## quartz-type SiO$_2$ (0001)/Co (0001) interface
r2SCAN+rVV10 results
spacing: 3.25 Å